First-principles data

According to HSE06 ΔSCF on r2SCAN+rVV10 geometries, a surface O atom (bonded to H and 2 La, and to Ti of the adsorbate; level with the adsorbate-free surface's top heavy atom; one of 2 alike) beside the adsorbed product of the step O-H* + TiCl4 → O-TiCl3* + HCl on hexagonal La₂O₃(0001) hydroxylated to 10.0 OH groups/nm² (at a coverage of 0.83/nm²) (remark: its lab check passed, but had no case like this; one of several forms of this termination; the surface is metastable, as it has a lower form; the substrate's O line converged slowly; the product may have lower forms; a little less sure, as it converged slowly) has a core-level O 1s binding-energy shift (relative to the substrate's own line) of 2.73 eV.
At the transition-state theory on RPBE//r2SCAN+rVV10 level, the reaction PH3(g) + CH3* → PH2* + CH4(g) (exchange with a surface group; the molecule's H atom bonds to the surface group's C atom, and the rest of the molecule stays on the surface) at a surface Ga atom on otherwise bare GaSb(110) (neighbouring Sb capped by H, 1.58 nm² simulation cell) (remark: not checked against measurements) shows a log10 of the rate of crossing the barrier in s⁻¹ (from the gas at 1 Torr, per free site, 400 °C) of -6.8, a log10 of the rate of crossing the barrier in s⁻¹ (from the gas at 1 Torr, per free site, 550 °C) of -5.2 and a log10 of the rate of crossing the barrier in s⁻¹ (from the gas at 1 Torr, per free site, 700 °C) of -4.1.
At the transition-state theory with Eckart tunneling on PW6B95-D3(BJ)//ωB97X-D3(BJ) level, the gas-phase ligand-exchange reaction Ga(CH₃)₃ + SiF₄ → Ga(CH₃)₂F + SiF₃CH₃ (remark: not checked against measurements) shows a log10 of the rate constant in cm³ molecule⁻¹ s⁻¹ (100 °C, high-pressure limit) of -24.4, a log10 of the rate constant in cm³ molecule⁻¹ s⁻¹ (200 °C, high-pressure limit) of -22.3, a log10 of the rate constant in cm³ molecule⁻¹ s⁻¹ (300 °C, high-pressure limit) of -20.9 and a log10 of the rate constant in cm³ molecule⁻¹ s⁻¹ (400 °C, high-pressure limit) of -19.9.
According to LAK on r2SCAN geometries, an O atom (bonded to 3 In and 1 Zn; 3.85 Å from the defect) at an O vacancy with one H 4.6 Å away (charge +1; as H on metal; the missing O was bonded to 1 In and 3 Zn; the metals nearest to the vacant site are Zn at 1.9 Å, Zn at 2.3 Å, In at 2.6 Å, Zn at 2.9 Å and Ga at 3.2 Å) in a-InGaZnO₄ (cooling rate 270 K/ps) (remark: such values missed their lab check; a learned potential made the glass; includes a lasting rearrangement of the glass) has a quadrupole coupling C_Q of ¹⁷O of 1.42 MHz.